SOGGA run on CsCl-type InRh, point defect Al_In, 1 out of 16 (remark: doubtful: it includes the strain energy of another functional's geometry) finished: energy of substitution = -0.87 eV